Computed values

DFT-LDA run on LaScO3 crystallized in a perovskite lattice, (110) film, +2% biaxial epitaxial strain, Pnma, apc ≤ bpc (remark: not checked against measurements) finished: unit-cell dimension a = 3.990 Å, lattice parameter b = 3.990 Å, length of lattice vector c = 4.073 Å, V_cell/Z = 64.78 Å³, average inter-octahedral bond angle at the shared anions = 148.1 °, maximum angular distortion of the unit cell from 90° = 2.4 °
r²SCAN+rVV10 run on perovskite CaTiO3 with 1 Sc for Ti and 1 F for O in 8 formula units, lowest arrangement found, stress-free, space group P1, pseudocubic axes a ≤ b ≤ c (remark: not checked against measurements) finished: unit-cell dimension a = 3.819 Å, lattice parameter b = 3.829 Å, length of lattice vector c = 3.845 Å, V_cell/Z = 56.21 Å³, average inter-octahedral bond angle at the shared anions = 152.7 °, maximum angular distortion of the unit cell from 90° = 1.2 °
GGA-PBEsol run on Zr-doped wurtzite Al0.75Sc0.25N with Zr on 6.25% of cation sites and charge-compensating vacancies on 2.08% of cation sites, (0001) film, 0% biaxial strain, one Al32Sc12Zr3N48 SQS (remark: not checked against measurements) finished: a-axis length = 3.284 Å, unit-cell dimension along the c axis = 4.908 Å
GGA-PBEsol run on polar orthorhombic (Pca21) Hf0.5Zr0.5O2 with Y on 12.5% of the cation sites and Nb on 12.5% of the cation sites, stress-free, one quasi-random Hf12Zr12Y4Nb4O64 cell (remark: not checked against measurements) finished: a-axis length = 5.256 Å, lattice constant b = 5.052 Å, unit-cell dimension along the c axis = 5.078 Å
GGA-PBEsol run on h-BN-like bulk Al0.67Sc0.33N (layers kept flat) with 4.17% cation-site Mg and 4.17% anion-site O substitution, 0 GPa, Al30Sc16Mg2N46O2 quasirandom supercell, single configuration (remark: not checked against measurements) finished: a-axis length = 3.438 Å, unit-cell dimension along the c axis = 4.290 Å
GGA-PBEsol run on zinc-blende-type Al0.67Sc0.33N alloyed with Gd at a cation fraction of 12.5%, 0 GPa, Al26Sc16Gd6N48 quasirandom supercell, single configuration (remark: not checked against measurements) finished: a-axis length = 4.642 Å
DFT-LDA run on layered hexagonal (held flat) AlN with Be on 16.7% of the cation sites and Hf on 16.7% of the cation sites, stress-free, one quasi-random Al32Be8Hf8N48 cell (remark: not checked against measurements) finished: a-axis length = 3.292 Å, unit-cell dimension along the c axis = 4.262 Å
DFT-LDA run on polar o-ZrO2 with 6.25% of the cations replaced by Sr and 3.12% of the O sites left vacant as compensation, (001) film, +2% biaxial strain, one Zr30Sr2O62 SQS (remark: not checked against measurements) finished: a-axis length = 5.338 Å, lattice constant b = 5.122 Å, unit-cell dimension along the c axis = 5.013 Å
GGA-PBEsol run on Co [P63/mmc] finished: unit cell dimension a = 2.457 Å, length of lattice vector c = 3.969 Å
r²SCAN run on Gd-substituted wurtzite AlN (33.3% cation-site substitution), (0001) film, +3% biaxial strain, one Al32Gd16N48 SQS (remark: not checked against measurements) finished: a-axis length = 3.457 Å, unit-cell dimension along the c axis = 5.096 Å
DFT-LDA run on wurtzite GaN with Zn on 16.7% of the cation sites and Ti on 16.7% of the cation sites, (0001) film at 0% biaxial strain, one quasi-random Ga32Zn8Ti8N48 cell (remark: not checked against measurements) finished: a-axis length = 3.181 Å, unit-cell dimension along the c axis = 5.140 Å
DFT-LDA run on layered hexagonal (held flat) AlN with Gd on 8.33% of the cation sites, clamped to the wurtzite phase's (0001) plane at -3% biaxial strain, one quasi-random Al44Gd4N48 cell (remark: not checked against measurements) finished: a-axis length = 3.057 Å, unit-cell dimension along the c axis = 5.266 Å
r²SCAN+rVV10 run on germanium-doped ZrO2 in the polar Pca2_1 phase, Ge on 6.25% of cation sites, (111) film, +2% biaxial strain, one Zr30Ge2O64 SQS (remark: not checked against measurements; the polar phase is strongly distorted) finished: a-axis length = 5.346 Å, lattice constant b = 5.074 Å, unit-cell dimension along the c axis = 5.088 Å
DFT-LDA run on lanthanum- and phosphorus-doped TiO2 anatase (1 La and 1 P in place of titanium in 8 formula units), most stable configuration found, fully relaxed cell, P1 symmetry, ideal anatase axes with a ≤ b (remark: not checked against measurements; the anatase cell is probably only metastable; the anatase cell is partly reconstructed) finished: unit-cell dimension a = 3.775 Å, lattice parameter b = 3.836 Å, length of lattice vector c = 10.160 Å, V_cell/Z = 36.59 Å³, maximum angular distortion of the unit cell from 90° = 4.9 °
r²SCAN+rVV10 run on HfO2:(La,Nb) in the polar Pca2₁ phase, on 12.5% and 12.5% of cation sites respectively, 0 GPa, Hf24La4Nb4O64 quasirandom supercell, single configuration (remark: not checked against measurements) finished: a-axis length = 5.289 Å, lattice constant b = 5.092 Å, unit-cell dimension along the c axis = 5.116 Å
r²SCAN+rVV10 run on polar o-HfO2 with 6.25% of the cations replaced by Co and 3.12% of the O sites left vacant as compensation, 0 GPa, Hf30Co2O62 quasirandom supercell, single configuration (remark: not checked against measurements) finished: a-axis length = 5.214 Å, lattice constant b = 5.011 Å, unit-cell dimension along the c axis = 5.065 Å